Calculated properties

At the PET-OMAD-S (machine-learned potential) level, Ti₅AlC₂ [No. 187] shows a compression modulus of 127 GPa.
According to r2SCAN, Ag₂MnGeSe₄ [No. 121] has a compression modulus of 54 GPa.
According to N12, Ga6N4PAs [P3m1] has a compression modulus of 123 GPa.
At the r2SCAN level, BaCaBi [P4/nmm] shows a compression modulus of 25 GPa.
According to PET-OMat-S (machine-learned potential), ditantalum silicide [No. 139] has a compression modulus of 191 GPa.
According to r2SCAN, Ru2CoPt4Cu [P4/mmm] (remark: doubtful) has a compression modulus of 225 GPa.
At the PBEsol level, CoPtNi3Al3 [P4mm] shows a compression modulus of 198 GPa.
According to HSE06, AgZn₅ [No. 189] has a compression modulus of 84 GPa.
According to PET-OMAD-S (machine-learned potential), scheelite-type barium tungsten oxide (initial space group C2/c) (remark: doubtful: a label or description may not fit the structure that was computed) has a compression modulus of 61 GPa. Measurements on it find a bulk modulus of 57 GPa.
According to PBEsol, Ag₄SnSb [No. 99] has a compression modulus of 89 GPa.
At the MACE-MPA-0 (machine-learned potential) level, Zr₃IrNi₃Si₅ [No. 160] shows a compression modulus of 122 GPa.
According to PET-MAD-S 1.6 (machine-learned potential), BaInSiF [No. 129] has a compression modulus of 43 GPa.
According to r2SCAN, CdBi₂O₆ [No. 162] has a compression modulus of 108 GPa.
At the PBEsol level, ScBi₂O₄Cl [No. 123] shows a compression modulus of 83 GPa.
At the MACE-MPA-0 (machine-learned potential) level, Y₂Co₆Al₃B [No. 187] shows a compression modulus of 120 GPa.
At the PET-OMAD-S (machine-learned potential) level, Au₂AgCu₂Zn₂ [No. 12] shows a compression modulus of 133 GPa.